With r2SCAN, we obtain for interstitial oxygen atom at a pure-edge Lomer dislocation in germanium (space group Fd3̄m) (Burgers vector 1/2⟨110⟩, line along ⟨110⟩, glide plane (001), core structure: 5/7 ring, one defect per 16.1 Å of line) (remark: the crystal between the cell's cores is strongly sheared) a nearest-neighbor distance of O in bulk, q = 0 of 1.77 Å, a Löwdin atomic charge on O in the bulk (q = 0) of -0.75 e and a relaxation volume in the bulk, charge state 0 of 13.6 Å³.
With G0W0@ωB97X-D3(BJ)//ωB97X-D3(BJ), we obtain for gaseous ZrCl(NMe2) (name: chloro(dimethylamido)zirconium) (remark: not checked against measurements; a ground state's spin is unsure) an ionisation energy of occupied level 13, counted from the highest, degenerate levels grouped of 23.3 eV, an ionisation energy of occupied level 14, counted from the highest, degenerate levels grouped of 23.5 eV, an ionisation energy of occupied level 15, counted from the highest, degenerate levels grouped of 27.5 eV, an ionisation energy of occupied level 16, counted from the highest, degenerate levels grouped of 35.9 eV and an ionisation energy of occupied level 17, counted from the highest, degenerate levels grouped of 36.8 eV.
With r2SCAN, we obtain for a Zn atom (bonded to 4 O; 3.41 Å from the defect) at an O vacancy (charge +2; the missing O was bonded to 2 Ga and 1 Zn; nearest metals Ga at 1.6 Å, Ga at 2.0 Å, Zn at 2.0 Å, Zn at 3.0 Å and Zn at 3.4 Å) in gallium zinc oxide (amorphous, 1 Ga per 1 Zn) (remark: not checked against measurements; a learned potential made the glass; includes a lasting rearrangement of the glass; without the cell's charged background, about 0.2 eV higher per unit of positive charge; with the core hole its sign may differ) an initial-state Zn 1s core-level binding energy shift relative to the Zn average in the defect-free film of -0.05 eV and a Zn 1s binding energy shift in the initial-state approximation, relative to the same atom without the defect of -0.29 eV.
With HSE06 on r²SCAN geometries, we obtain for a Zn atom (bonded to 4 O; 3.10 Å from the defect) at interstitial H (charge -1; as a hydroxyl; nearest metals Ga at 2.4 Å, Zn at 2.4 Å, Zn at 2.8 Å, Zn at 3.0 Å and Zn at 3.1 Å) in gallium zinc oxide (amorphous, 1 Ga per 5 Zn) (remark: such values missed their lab check; a learned potential made the glass; metals trap two of the electrons, and in HSE06 such forms are almost never as stable as charge +1; includes a lasting rearrangement of the glass) a ⁶⁷Zn quadrupolar coupling constant C_Q of -22.5 MHz.
Calculations on an F atom (bonded to Nb; F-Nb 1.84 Å; one of 3 alike) of gaseous niobium pentafluoride (NbF5) (isolated molecular species) with all-electron r²SCAN ΔSCF on r²SCAN+rVV10 geometries (remark: its lab check passed, but lacked some of these elements) yield a F 1s binding energy shift relative to F bonded to H in gas-phase HF of -1.02 eV.
Calculations on a metal-ferroelectric-metal stack of (111)-oriented Pca2_1 Hf₀.₅Zr₀.₅O₂ and Pt(111) electrodes at zero bias (6 cation planes thick, ordered alloy, fcc Pt strained to fit the film, abrupt single-domain model, polarization counted from cubic fluorite, with 1 O removed for each outermost cation at its top interface, polarized toward the top interface, at the interface that the polarization points away from) with r²SCAN+rVV10 (remark: not checked against measurements; an electrode reconstructed; the film became polar in the plane at an interface) yield a distance along the interface normal from the film's last cations to the 1st electrode layer of 3.00 Å, a Δz_buckling (first electrode layer) of 0.18 Å, a Bader charge per unit area of the electrode half nearer the interface of 0.06 e/nm², an average Bader charge of the film's outermost O atoms of -1.22 e and a maximum protrusion of film oxygen beyond the film's outermost cations of 1.06 Å.
With r²SCAN+rVV10 on rev-vdW-DF2 geometries, we obtain for an ordered monolayer of the carboxylic acid C19H38O2 (R-COOH → RCOO* + H*, R = octadecyl, H* on a surface anion) on uncoated GaN(101̄0) substrate (surface density 2.43 molecules per nm², 2 in each cell) (remark: not checked against measurements) a monolayer formation energy per molecule from the uncoated substrate and the vapor (negative values favorable) of -5.03 eV.
Calculations on the reaction in water from reactants H₃PO₄ and AlCl₂(NH₂)(H₂O) to products NH₃ and P(O)(OH)₂(OAlCl₂(H₂O)) (undissociated species, c = 1 mol/L, pure H2O as implicit solvent only) with r²SCAN-D4/SMD//B3LYP-D4 (remark: checked against only a few measurements) yield a Gibbs free energy of reaction at 25 °C of 2.3 kJ/mol.